DFT results

Calculations on tetragonal MgIn2Se4 (I-4, no. 82) with DFT (PBEsol) yield a volume of 27.8 Å³/atom.
With GW (G0W0 from HSE06), we obtain for orthorhombic KNaAu2S2 (Amm2, no. 38) a calculated smallest direct gap of 3.476 eV.
With DFT (PBEsol), we obtain for orthorhombic Ba8SbP3 (Amm2, no. 38) a volume of 35.6 Å³/atom.
Calculations on ReRu2 (P63/mmc) with DFT (r2SCAN) yield a resistivity from phonons at 300 K (in the basal plane) of 8.879 μΩ cm, a resistivity from phonons at 300 K (along c) of 9.744 μΩ cm, an electron-phonon coupling constant λ of 0.441 and an electrons' mean free path at 300 K of 8.606 nm.
With AM05+U+SOC, we obtain for rhombohedral EuNi3 (R-3m, no. 166) a calculated band gap of 0.00 eV.
Calculations on cubic double perovskite Sr2MnTeO6 with hybrid DFT (HSE06) (remark: not the ground state) yield a lowest optical phonon at the zone centre (negative if imaginary) of -146.0 cm⁻¹.
Calculations on orthorhombic Y2Ir2Ag (Immm, no. 71) with PET-OMat-S (machine-learned potential) yield a bulk modulus of 112 GPa.
Calculations on orthorhombic SiTeS (Ima2, no. 46) with PET-OMat-S+D3(BJ) (machine-learned potential) yield a shear modulus (Hill average) of 8.88 GPa, a Young's modulus (Hill average) of 22.19 GPa, a highest zone-centre vibration of the computed cell of 539.8 cm⁻¹ and a Poisson's ratio (Hill average) of 0.249.
Calculations on orthorhombic SrCaMgPAs (Cmc2_1, no. 36) with DFT (r2SCAN) yield an energy of formation of -1.29 eV/atom.
Calculations on A15 Mo3Sn (Pm-3n) (+1.6% biaxial strain in the (110) plane) with HISS yield a calculated band gap of 0.00 eV.
Calculations on hexagonal La2PdCuGe2 (P-6m2, no. 187) (ε = +2.4% along [1-100], all other strain components zero) with DFT-LDA yield a density of states within about 0.2 eV of the Fermi level of 0.661 states/eV per atom.
With TASK, we obtain for MnHgCl2 (C2/m) a net moment of 0.00 μB/atom.